DFT results

octafluorocyclobutane adsorbed on bare amorphous InGaZnO4, coverage 0.86 per nm², intact / rev-vdW-DF2//r2SCAN+rVV10 (remark: not checked against measurements; one small patch, and a learned potential made the glass) / adsorbate binding energy E$_{b}$ (more negative = stronger binding): -0.55 eV
OH-terminated α-cristobalite SiO$_{2}$(101) bearing 4.9 single Si–OH groups per square nanometer, surface O atom (bonded to Si, and to Al of the adsorbate; 0.3 Å below the adsorbate-free surface's top heavy atom) beside the adsorbed product of the step O-SiMe3* + [AlMe2(OiPr)]2 → O-Al2Me3(OiPr)2* + SiMe4 (earlier: SiMe3(NMe2) binds at O-H and loses NMe2 as HNMe2), coverage 0.61 per nm² / r2SCAN on r2SCAN+rVV10 geometries (remark: the product may have lower forms) / ground-state Bader charge of O: -1.63 e / Bader charge of O with the core hole (hole charge included): -0.90 e